Computed values

With embedded-cluster CASCI(3,5) on r²SCAN orbitals, we obtain for Cr³⁺ in Cs2LiScCl6 at P = 8 GPa a ⁴T_2 absorption band maximum of 1.575 eV, a ⁴T_2 Stokes shift of 0.290 eV and a luminescence energy of 1.286 eV.
Calculations on Cr³⁺ in Rb2LiScF6 at P = 2.3 GPa with VASP and PySCF (embedded CASSCF) yield a ⁴T_2 absorption band maximum of 1.774 eV, a ⁴T_2 Stokes shift of 0.336 eV and a luminescence energy of 1.438 eV.
Calculations on Cr³⁺ in Cs2KGaF6 with embedded-cluster CASCI(3,5) on r²SCAN orbitals yield a ⁴T_2 absorption band maximum of 1.739 eV, a ⁴T_2 Stokes shift of 0.343 eV and a luminescence energy of 1.396 eV.
With our DFT code and PySCF (periodic CASCI), we obtain for Mn⁴⁺-activated K2SiF6 under a pressure of 4 GPa a ⁴T_2 absorption band maximum of 2.544 eV, a ⁴T_2 Stokes shift of 0.412 eV and a luminescence energy of 1.818 eV.